Relaxed structures from a DFT study of acetic acid adsorbed on bare β-Si3N4(10-10)

They can include metastable forms and reference structures, such as a clean host or a free molecule. Learned potentials proposed many of the starting structures, and made any amorphous part.

A slab (C2H16N48O2Si36), relaxed in r2SCAN+rVV10 with the first 48 atoms held:
104
Lattice="11.5584 0 0 -1.5723 11.451 0 0 0 27" pbc="T T F"
H 10.957 0.417 5
H 8.768 2.325 5
H 6.58 4.234 5
H 4.391 6.143 5
H 2.203 8.051 5
H 0.014 9.96 5
H 4.838 0.961 6.159
H 2.649 2.869 6.159
H 0.461 4.778 6.159
H 9.831 6.686 6.159
H 7.642 8.595 6.159
H 5.454 10.504 6.159
Si 10.872 0.317 6.477
Si 8.683 2.225 6.477
Si 6.495 4.134 6.477
Si 4.306 6.042 6.477
Si 2.118 7.951 6.477
Si -0.071 9.859 6.477
N 5.232 0.477 6.955
N 9.247 0.663 6.975
N 3.044 2.386 6.955
N 7.058 2.571 6.975
N 0.855 4.294 6.955
N 4.87 4.48 6.975
N 10.225 6.203 6.955
N 2.681 6.388 6.975
N 8.037 8.111 6.955
N 0.493 8.297 6.975
N 5.848 10.02 6.955
N 9.863 10.205 6.975
N 0.355 1.511 7.179
N 9.725 3.42 7.179
N 7.536 5.328 7.179
N 5.348 7.237 7.179
N 3.159 9.145 7.179
N 0.971 11.054 7.179
Si 1.998 1.187 7.629
Si -0.191 3.095 7.629
Si 9.18 5.003 7.629
Si 6.991 6.912 7.629
Si 4.803 8.82 7.629
Si 2.614 10.729 7.629
Si 6.138 1.516 7.997
Si 3.95 3.425 7.997
Si 1.761 5.333 7.997
Si -0.427 7.242 7.997
Si 8.943 9.15 7.997
Si 6.754 11.059 7.997
N 7.299 0.641 8.94
N 5.081 2.53 8.93
N 2.882 4.415 8.933
N 0.689 6.326 8.938
N 10.038 8.2 8.919
N 7.881 10.164 8.916
N 5.031 8.932 9.334
N 2.835 10.905 9.328
N -0.091 3.229 9.371
N 9.236 5.11 9.386
N 6.981 6.876 9.377
N 1.939 1.072 9.491
Si 10.53 4.369 10.34
Si 8.298 6.252 10.32
Si 6.122 8.078 10.335
Si 3.955 9.947 10.294
Si 3.458 0.406 10.429
Si 1.141 2.481 10.395
Si 10.191 8.438 10.638
Si 8.079 10.232 10.623
Si 7.315 0.575 10.693
Si 5.12 2.571 10.687
Si 2.916 4.545 10.706
Si 0.728 6.459 10.717
Si -0.614 11.33 10.816
N 9.785 10.112 10.863
N 2.902 8.847 11.048
N 9.045 0.348 11.129
N 6.845 2.28 11.089
N 4.665 4.256 11.056
N 2.423 6.147 11.145
N 0.219 8.09 11.104
Si 7.903 3.518 11.226
Si 5.711 5.502 11.215
N 7.519 8.704 11.234
N 0.168 1.306 11.334
Si 10.115 1.591 11.286
N 9.528 3.155 11.308
N 8.718 7.676 11.257
N 4.999 10.725 11.331
N 4.234 1.433 11.404
N 1.974 3.415 11.396
N 7.363 5.104 11.37
N -0.452 5.49 11.362
N 5.136 7.054 11.417
N 0.86 10.766 11.361
Si 3.419 7.397 11.775
Si 1.382 9.178 11.776
O 1.676 8.713 13.319
C 2.847 7.808 13.567
H 1.868 6.141 13.742
H 4.191 9.457 13.849
O 2.407 6.714 14.305
C 3.838 8.582 14.396
H 4.691 7.949 14.647
H 3.352 8.905 15.319

A slab (C2H16N48O2Si36), relaxed in r2SCAN+rVV10 with the first 48 atoms held:
104
Lattice="11.5584 0 0 -1.5723 11.451 0 0 0 27" pbc="T T F"
H 10.957 0.417 5
H 8.768 2.325 5
H 6.58 4.234 5
H 4.391 6.143 5
H 2.203 8.051 5
H 0.014 9.96 5
H 4.838 0.961 6.159
H 2.649 2.869 6.159
H 0.461 4.778 6.159
H 9.831 6.686 6.159
H 7.642 8.595 6.159
H 5.454 10.504 6.159
Si 10.872 0.317 6.477
Si 8.683 2.225 6.477
Si 6.495 4.134 6.477
Si 4.306 6.042 6.477
Si 2.118 7.951 6.477
Si -0.071 9.859 6.477
N 5.232 0.477 6.955
N 9.247 0.663 6.975
N 3.044 2.386 6.955
N 7.058 2.571 6.975
N 0.855 4.294 6.955
N 4.87 4.48 6.975
N 10.225 6.203 6.955
N 2.681 6.388 6.975
N 8.037 8.111 6.955
N 0.493 8.297 6.975
N 5.848 10.02 6.955
N 9.863 10.205 6.975
N 0.355 1.511 7.179
N 9.725 3.42 7.179
N 7.536 5.328 7.179
N 5.348 7.237 7.179
N 3.159 9.145 7.179
N 0.971 11.054 7.179
Si 1.998 1.187 7.629
Si -0.191 3.095 7.629
Si 9.18 5.003 7.629
Si 6.991 6.912 7.629
Si 4.803 8.82 7.629
Si 2.614 10.729 7.629
Si 6.138 1.516 7.997
Si 3.95 3.425 7.997
Si 1.761 5.333 7.997
Si -0.427 7.242 7.997
Si 8.943 9.15 7.997
Si 6.754 11.059 7.997
N 7.267 0.626 8.918
N 5.098 2.538 8.941
N 2.867 4.404 8.927
N 0.685 6.313 8.927
N 10.065 8.244 8.94
N 7.883 10.136 8.923
N 4.9 8.869 9.313
N 2.814 10.868 9.345
N 2.16 1.25 9.379
N 9.264 5.154 9.372
N 7.012 7.012 9.408
N -0.257 2.994 9.48
Si 3.94 9.931 10.264
Si 3.39 0.413 10.374
Si 1.282 2.378 10.399
Si 10.505 4.434 10.395
Si 8.311 6.284 10.351
Si 6.031 8.133 10.354
Si 7.446 0.688 10.627
Si 7.957 10.331 10.637
Si 5.131 2.526 10.697
Si 2.941 4.54 10.697
Si 0.799 6.449 10.706
Si 10.129 8.308 10.713
Si 10.287 1.827 10.762
N 9.169 0.571 10.865
N 6.863 2.27 11.118
N 4.668 4.217 11.076
N 2.507 6.177 11.056
N 0.252 8.072 11.114
N 9.601 9.979 11.117
Si 5.695 5.482 11.249
N 2.966 8.931 11.207
N 5.308 10.614 11.239
N 0.222 1.271 11.322
N 9.531 3.24 11.323
Si 7.913 3.526 11.285
N 7.326 5.082 11.327
N 6.516 9.578 11.274
Si -0.816 11.158 11.302
N 4.394 1.242 11.377
N 2.069 3.356 11.393
N -0.208 5.354 11.389
N 8.914 7.408 11.362
N 0.788 10.77 11.388
N 5.137 7.042 11.462
Si 3.425 7.391 11.828
Si 1.368 9.169 11.812
O 2.925 7.587 13.375
C 1.889 8.647 13.609
H 3.11 10.158 13.73
H 0.39 7.164 13.995
O 2.483 9.7 14.306
C 0.836 8.029 14.486
H 0.053 8.76 14.7
H 1.288 7.717 15.428

A slab (C2H16N48O2Si36), relaxed in r2SCAN+rVV10 with the first 48 atoms held:
104
Lattice="11.5584 0 0 -1.5723 11.451 0 0 0 27" pbc="T T F"
H 10.957 0.417 5
H 8.768 2.325 5
H 6.58 4.234 5
H 4.391 6.143 5
H 2.203 8.051 5
H 0.014 9.96 5
H 4.838 0.961 6.159
H 2.649 2.869 6.159
H 0.461 4.778 6.159
H 9.831 6.686 6.159
H 7.642 8.595 6.159
H 5.454 10.504 6.159
Si 10.872 0.317 6.477
Si 8.683 2.225 6.477
Si 6.495 4.134 6.477
Si 4.306 6.042 6.477
Si 2.118 7.951 6.477
Si -0.071 9.859 6.477
N 5.232 0.477 6.955
N 9.247 0.663 6.975
N 3.044 2.386 6.955
N 7.058 2.571 6.975
N 0.855 4.294 6.955
N 4.87 4.48 6.975
N 10.225 6.203 6.955
N 2.681 6.388 6.975
N 8.037 8.111 6.955
N 0.493 8.297 6.975
N 5.848 10.02 6.955
N 9.863 10.205 6.975
N 0.355 1.511 7.179
N 9.725 3.42 7.179
N 7.536 5.328 7.179
N 5.348 7.237 7.179
N 3.159 9.145 7.179
N 0.971 11.054 7.179
Si 1.998 1.187 7.629
Si -0.191 3.095 7.629
Si 9.18 5.003 7.629
Si 6.991 6.912 7.629
Si 4.803 8.82 7.629
Si 2.614 10.729 7.629
Si 6.138 1.516 7.997
Si 3.95 3.425 7.997
Si 1.761 5.333 7.997
Si -0.427 7.242 7.997
Si 8.943 9.15 7.997
Si 6.754 11.059 7.997
N 7.294 0.632 8.948
N 5.081 2.53 8.931
N 2.879 4.407 8.929
N 0.686 6.329 8.943
N 10.048 8.206 8.93
N 7.884 10.166 8.916
N 5.043 8.946 9.335
N 2.835 10.916 9.32
N -0.099 3.232 9.366
N 9.225 5.105 9.385
N 6.98 6.878 9.374
N 1.932 1.081 9.478
Si 10.519 4.363 10.335
Si 8.29 6.246 10.32
Si 6.114 8.067 10.335
Si 3.942 9.945 10.281
Si 3.449 0.418 10.411
Si 1.128 2.482 10.387
Si 8.078 10.222 10.624
Si 7.293 0.566 10.704
Si 5.112 2.568 10.689
Si 2.909 4.535 10.703
Si 0.731 6.444 10.732
Si 10.191 8.425 10.658
Si -0.627 11.329 10.792
N 9.781 10.102 10.875
N 2.882 8.826 10.99
N 9.025 0.329 11.139
N 6.834 2.273 11.097
N 4.656 4.247 11.062
N 2.429 6.136 11.113
Si 7.891 3.512 11.225
Si 5.696 5.495 11.232
N 0.214 8.07 11.178
N 7.512 8.697 11.234
N 0.148 1.299 11.311
Si 10.094 1.578 11.282
N 9.515 3.145 11.3
N 8.709 7.668 11.263
N 0.851 10.773 11.318
N 4.22 1.433 11.402
N 1.963 3.407 11.391
N 7.351 5.099 11.369
N -0.469 5.486 11.358
N 5.117 7.047 11.411
N 4.938 10.739 11.356
Si 3.398 7.39 11.752
Si 1.388 9.201 11.764
O 3.007 7.686 13.313
H 3.444 10.243 13.266
C 2.088 8.845 13.53
O 2.838 9.938 13.964
H 0.573 7.566 14.341
C 1.141 8.45 14.629
H 0.452 9.27 14.834
H 1.708 8.234 15.536

A slab (C2H16N48O2Si36), relaxed in r2SCAN+rVV10 with the first 48 atoms held:
104
Lattice="11.5584 0 0 -1.5723 11.451 0 0 0 27" pbc="T T F"
H 10.957 0.417 5
H 8.768 2.325 5
H 6.58 4.234 5
H 4.391 6.143 5
H 2.203 8.051 5
H 0.014 9.96 5
H 4.838 0.961 6.159
H 2.649 2.869 6.159
H 0.461 4.778 6.159
H 9.831 6.686 6.159
H 7.642 8.595 6.159
H 5.454 10.504 6.159
Si 10.872 0.317 6.477
Si 8.683 2.225 6.477
Si 6.495 4.134 6.477
Si 4.306 6.042 6.477
Si 2.118 7.951 6.477
Si -0.071 9.859 6.477
N 5.232 0.477 6.955
N 9.247 0.663 6.975
N 3.044 2.386 6.955
N 7.058 2.571 6.975
N 0.855 4.294 6.955
N 4.87 4.48 6.975
N 10.225 6.203 6.955
N 2.681 6.388 6.975
N 8.037 8.111 6.955
N 0.493 8.297 6.975
N 5.848 10.02 6.955
N 9.863 10.205 6.975
N 0.355 1.511 7.179
N 9.725 3.42 7.179
N 7.536 5.328 7.179
N 5.348 7.237 7.179
N 3.159 9.145 7.179
N 0.971 11.054 7.179
Si 1.998 1.187 7.629
Si -0.191 3.095 7.629
Si 9.18 5.003 7.629
Si 6.991 6.912 7.629
Si 4.803 8.82 7.629
Si 2.614 10.729 7.629
Si 6.138 1.516 7.997
Si 3.95 3.425 7.997
Si 1.761 5.333 7.997
Si -0.427 7.242 7.997
Si 8.943 9.15 7.997
Si 6.754 11.059 7.997
N 7.205 0.554 8.932
N 5.078 2.506 8.901
N 2.879 4.428 8.907
N 0.726 6.35 8.902
N 10.078 8.264 8.903
N 7.883 10.138 8.9
N 9.366 5.192 9.338
N 2.153 1.337 9.364
N 4.967 8.978 9.359
N -0.215 3.046 9.473
N 6.979 6.883 9.461
N 2.618 10.71 9.453
Si 4.054 10.084 10.317
Si 3.396 0.646 10.393
Si 1.271 2.48 10.399
Si 10.518 4.434 10.413
Si 8.448 6.241 10.402
Si 6.22 8.25 10.399
Si 7.474 0.866 10.631
Si 5.244 2.672 10.649
Si 0.812 6.465 10.648
Si 10.194 8.364 10.649
Si 8.003 10.315 10.641
Si 3.04 4.55 10.654
N 9.189 0.584 10.816
Si 10.268 1.869 10.839
N 4.788 4.378 10.88
Si 5.922 5.612 10.862
N 0.404 8.187 10.902
Si 1.495 9.44 10.892
N 6.943 2.451 10.991
N 2.538 6.224 11.016
N 9.715 10.037 11.011
N 7.444 5.141 11.345
Si 3.609 7.419 11.294
N 4.909 11.124 11.309
Si -0.788 11.25 11.288
N 0.248 1.352 11.36
N 4.322 1.531 11.371
N 9.562 3.29 11.357
N 2.11 3.442 11.382
N -0.122 5.364 11.367
N 5.223 7.093 11.352
N 9.229 7.285 11.363
N 3.076 9.003 11.366
N 7.014 9.258 11.377
N 0.839 10.92 11.36
Si 7.936 3.573 11.798
H 4.71 11.146 12.299
O 8.001 1.268 13.526
O 7.713 3.489 13.455
C 7.77 2.31 14.101
C 7.521 2.446 15.566
H 6.539 2.893 15.726
H 7.579 1.475 16.046
H 8.255 3.129 15.995

A slab (C2H16N48O2Si36), relaxed in r2SCAN+rVV10 with the first 48 atoms held:
104
Lattice="11.5584 0 0 -1.5723 11.451 0 0 0 27" pbc="T T F"
H 10.957 0.417 5
H 8.768 2.325 5
H 6.58 4.234 5
H 4.391 6.143 5
H 2.203 8.051 5
H 0.014 9.96 5
H 4.838 0.961 6.159
H 2.649 2.869 6.159
H 0.461 4.778 6.159
H 9.831 6.686 6.159
H 7.642 8.595 6.159
H 5.454 10.504 6.159
Si 10.872 0.317 6.477
Si 8.683 2.225 6.477
Si 6.495 4.134 6.477
Si 4.306 6.042 6.477
Si 2.118 7.951 6.477
Si -0.071 9.859 6.477
N 5.232 0.477 6.955
N 9.247 0.663 6.975
N 3.044 2.386 6.955
N 7.058 2.571 6.975
N 0.855 4.294 6.955
N 4.87 4.48 6.975
N 10.225 6.203 6.955
N 2.681 6.388 6.975
N 8.037 8.111 6.955
N 0.493 8.297 6.975
N 5.848 10.02 6.955
N 9.863 10.205 6.975
N 0.355 1.511 7.179
N 9.725 3.42 7.179
N 7.536 5.328 7.179
N 5.348 7.237 7.179
N 3.159 9.145 7.179
N 0.971 11.054 7.179
Si 1.998 1.187 7.629
Si -0.191 3.095 7.629
Si 9.18 5.003 7.629
Si 6.991 6.912 7.629
Si 4.803 8.82 7.629
Si 2.614 10.729 7.629
Si 6.138 1.516 7.997
Si 3.95 3.425 7.997
Si 1.761 5.333 7.997
Si -0.427 7.242 7.997
Si 8.943 9.15 7.997
Si 6.754 11.059 7.997
N 7.28 0.61 8.905
N 5.08 2.522 8.918
N 2.903 4.435 8.917
N 0.677 6.321 8.909
N 10.066 8.232 8.92
N 7.869 10.142 8.922
N 2.138 1.337 9.347
N 2.786 10.914 9.346
N -0.067 3.173 9.384
N 7.116 7.046 9.361
N 9.132 4.918 9.476
N 4.737 8.763 9.475
Si 3.32 0.482 10.271
Si 1.212 2.425 10.36
Si 10.644 4.341 10.409
Si 8.348 6.326 10.393
Si 6.212 8.167 10.389
Si 3.936 10.146 10.422
Si 7.372 0.727 10.649
Si 5.234 2.65 10.625
Si 2.953 4.542 10.663
Si 0.807 6.471 10.664
Si 10.179 8.345 10.681
Si 7.983 10.226 10.683
Si 8.075 3.708 10.807
N 6.958 2.448 10.89
N 2.558 6.257 10.91
Si 3.64 7.537 10.851
N 9.081 0.458 11.026
N 0.329 8.11 11.044
N 4.68 4.254 11.073
N 9.684 9.999 11.051
Si 10.171 1.662 11.222
N 4.184 1.528 11.33
N 7.359 5.149 11.341
Si 5.743 5.48 11.296
N 5.188 7.028 11.34
N 0.814 10.866 11.272
N 0.222 1.286 11.396
N 9.601 3.212 11.352
N 2.073 3.369 11.38
N -0.092 5.322 11.379
N 9.232 7.223 11.384
N 2.967 8.991 11.38
N 6.969 9.174 11.387
N 4.78 11.15 11.371
Si -0.814 11.14 11.647
Si 1.329 9.293 11.664
H 3.515 2.025 11.928
O 0.981 9.337 13.396
O -0.73 10.818 13.385
C 0.07 10.016 13.977
C -0.103 9.825 15.434
H -0.774 8.971 15.565
H 0.848 9.581 15.899
H -0.566 10.699 15.882

A slab (H12N48Si36), relaxed in r2SCAN+rVV10 with the first 48 atoms held:
96
Lattice="11.5584 0 0 -1.5723 11.451 0 0 0 23" pbc="T T F"
H 10.957 0.417 5
H 8.768 2.325 5
H 6.58 4.234 5
H 4.391 6.143 5
H 2.203 8.051 5
H 0.014 9.96 5
H 4.838 0.961 6.159
H 2.649 2.869 6.159
H 0.461 4.778 6.159
H 9.831 6.686 6.159
H 7.642 8.595 6.159
H 5.454 10.504 6.159
Si 10.872 0.317 6.477
Si 8.683 2.225 6.477
Si 6.495 4.134 6.477
Si 4.306 6.042 6.477
Si 2.118 7.951 6.477
Si -0.071 9.859 6.477
N 5.232 0.477 6.955
N 9.247 0.663 6.975
N 3.044 2.386 6.955
N 7.058 2.571 6.975
N 0.855 4.294 6.955
N 4.87 4.48 6.975
N 10.225 6.203 6.955
N 2.681 6.388 6.975
N 8.037 8.111 6.955
N 0.493 8.297 6.975
N 5.848 10.02 6.955
N 9.863 10.205 6.975
N 0.355 1.511 7.179
N 9.725 3.42 7.179
N 7.536 5.328 7.179
N 5.348 7.237 7.179
N 3.159 9.145 7.179
N 0.971 11.054 7.179
Si 1.998 1.187 7.629
Si -0.191 3.095 7.629
Si 9.18 5.003 7.629
Si 6.991 6.912 7.629
Si 4.803 8.82 7.629
Si 2.614 10.729 7.629
Si 6.138 1.516 7.997
Si 3.95 3.425 7.997
Si 1.761 5.333 7.997
Si -0.427 7.242 7.997
Si 8.943 9.15 7.997
Si 6.754 11.059 7.997
N 7.257 0.616 8.919
N 5.092 2.527 8.943
N 2.866 4.404 8.931
N 0.688 6.317 8.93
N 10.076 8.257 8.943
N 7.889 10.143 8.918
N 4.853 8.85 9.326
N 2.167 1.285 9.36
N 9.277 5.159 9.362
N 7.062 7.053 9.379
N 2.772 10.797 9.378
N -0.261 2.995 9.476
Si 3.396 0.47 10.336
Si 8.302 6.269 10.337
Si 6.008 8.092 10.344
Si 3.938 9.89 10.341
Si 1.278 2.399 10.39
Si 10.498 4.435 10.392
Si 7.435 0.672 10.632
Si 7.933 10.32 10.631
Si 10.274 1.825 10.746
Si 5.128 2.531 10.707
Si 2.942 4.56 10.717
Si 0.837 6.398 10.713
Si 10.086 8.284 10.707
N 9.162 0.563 10.863
N 6.855 2.249 11.126
N 4.663 4.197 11.097
N 2.516 6.196 11.082
N 0.242 8.049 11.098
N 9.574 9.956 11.124
Si 5.693 5.467 11.242
Si 1.372 9.231 11.241
N 5.315 10.597 11.247
N 0.214 1.273 11.306
N 9.526 3.233 11.312
Si 7.907 3.504 11.282
N 7.325 5.053 11.277
N 6.507 9.558 11.255
N 0.744 10.793 11.274
Si -0.871 11.158 11.278
N 4.385 1.243 11.377
N 2.065 3.359 11.395
N -0.219 5.352 11.393
N 5.176 7.01 11.41
N 8.925 7.359 11.38
N 2.972 8.926 11.407
Si 3.447 7.253 12.244
